Computed values

scheelite-type YVO4 (I41/a) by r²SCAN+U -> elastic shear modulus 64 GPa, modulus of elasticity 170 GPa; vs measured: YVO4 (I41/amd): Young's modulus = 133 GPa
tetragonal RhIn2Sn (P42/mnm, #136) by r²SCAN+rVV10 -> elastic shear modulus 25 GPa, modulus of elasticity 69 GPa
Na4CuSc2In3ZrS12 (C2/m) by r²SCAN+rVV10 -> elastic shear modulus 32 GPa, modulus of elasticity 81 GPa
tetragonal Lu2Os (I4/mmm, #139) by r²SCAN -> elastic shear modulus 41 GPa, modulus of elasticity 105 GPa
tetragonal Ta5Ni21Pt5Te10 (I4, #79) by r²SCAN -> elastic shear modulus 34 GPa, modulus of elasticity 88 GPa
orthorhombic Y2Cu2O5 (Pna21, #33) by r²SCAN+U -> elastic shear modulus 54 GPa, modulus of elasticity 143 GPa
triclinic CaGd7Al7SiO24 (P1, #1) by r²SCAN -> elastic shear modulus 125 GPa, modulus of elasticity 311 GPa
tetragonal Au2InGaAlSn (P-4m2, #115) by r²SCAN -> elastic shear modulus 26 GPa, modulus of elasticity 71 GPa